{"compound": "reduced-density amorphous InGaZnO4 (ρ = 5.53 g cm⁻³)", "system": "O atom (bonded to 1 In, 1 Ga and 1 Zn at 1.90 to 2.09 Å), no defects, quench #7", "method": "r2SCAN", "remark": "such values missed their lab check; a learned potential made the glass", "¹⁷O quadrupolar coupling constant C_Q [MHz]": 3.98, "quadrupolar asymmetry parameter ηQ": 0.33}